DFT results

compound  system  functional  remark  Si 2p3/2 binding energy shift with respect to Si bound to 2 N and 2 C in gas-phase bis(dimethylamino)dimethylsilane [eV]
am-SiO2 with a surface OH concentration of 4.1 per nm²  Si atom (in C2H7OSi; bonded to O and 2 C, and to O of the surface) of the adsorbed product of the step O-SiMe2(NMe2)* + H2O → O-SiMe2(OH)* + HNMe2 (earlier: SiMe2(NMe2)2 binds at O-H and loses NMe2 as HNMe2), surface coverage 0.69 nm⁻²  HSE06 ΔSCF on r2SCAN+rVV10 geometries  not checked against measurements; one small patch, and a learned potential made the glass; the surface is metastable, as it has a lower form; the product may have lower forms  1.48